When ScCu2GaO4 (#164) is calculated with GGA-PBE, the E_f is -1.81 eV/atom.
We ran GGA-PBEsol on HfWO4 (#7) and found that its E_f is -2.65 eV/atom.
When Ta3Al3C5 (#194) is calculated with SevenNet-0 (machine-learned potential), the E_f is -0.40 eV/atom.
When ordered Mg0.5Zn0.5O (#12) is calculated with LDA (remark: doubtful: it includes the strain energy of another functional's geometry), the E_f is -2.18 eV/atom.
We ran MACE-MPA-0 (machine-learned potential) on CaZrNi6Si4 (#191) and found that its E_f is -0.62 eV/atom.
We ran GGA-PBEsol on Rb2MgZnF6 (#123) and found that its E_f is -2.92 eV/atom.
We ran GGA-PBE on NaFeAsO4 (#62) (remark: not the ground state) and found that its E_f is -1.33 eV/atom.
When TlCdI3 (#63) is calculated with TPSS (remark: doubtful: it includes the strain energy of another functional's geometry), the E_f is -0.67 eV/atom.
We ran GGA-PBE on Cs2CoP2 (#63) and found that its E_f is -0.36 eV/atom.
We ran revTPSS on AlBAs2 (Pmma) (remark: doubtful: it includes the strain energy of another functional's geometry) and found that its E_f is 0.39 eV/atom.
When MoSiC2 (#156) is calculated with optB86b-vdW (remark: doubtful: it includes the strain energy of another functional's geometry), the E_f is 0.20 eV/atom.
We ran GGA-PBEsol on Ga3P2As (P-3m1) and found that its E_f is -0.06 eV/atom.
We ran PET-OMAD-S+D3(BJ) (machine-learned potential) on Ga4Te2SeS (#156) and found that its E_f is -0.39 eV/atom.
We ran GGA-PBEsol on ordered MnSb0.5As0.5 (#187) and found that its E_f is -0.06 eV/atom.
We ran GGA-PBEsol on ordered In0.5Al0.5N (#33) (remark: doubtful: it includes the strain energy of another functional's geometry) and found that its E_f is -0.75 eV/atom.
When LiTl2Bi3Se6 (#12) is calculated with r²SCAN (remark: doubtful: it includes the strain energy of another functional's geometry), the E_f is -0.59 eV/atom.